Q: What does diffusion Monte Carlo on cohesion (with LDA's fixed nodes, against r²SCAN) give for NaBaAs [P-62m]?
A: The cohesive energy correction ΔE$_{coh}$ from diffusion quantum Monte Carlo is -0.02 eV atom⁻¹.

Task: estimate the DFT-r2SCAN result for Y$_3$Zr$_2$N$_4$ [P-3m1].
Answer: magnetic moment per atom 0.00 μB per atom

Q: What does PBEsol+DMFT at 600 K with U = 5 eV and a fixed double counting, paramagnetic give for Rh$_2$NiSn [Fm-3m] (u: 5.0, double counting: fixed, bands: pbesol, kelvin: 600)?
A: The paramagnetic DMFT band gap is 0.0 eV, the correlation-induced mass enhancement calculated with DMFT is 1.68, the linear specific-heat coefficient γ (DMFT, per f.u.) is 34.2 mJ/(mol K²), the max. long-lived local moment m$_z$ (DMFT, PM phase) is 0.50 μ_B and the maximum root-mean-square z component of the instantaneous local moment in DMFT is 1.16 μ_B.

Task: estimate the DFT-r2SCAN result for a (110)-oriented CuNbO$_3$ surface [C2/m].
Answer: ionization potential 6.37 eV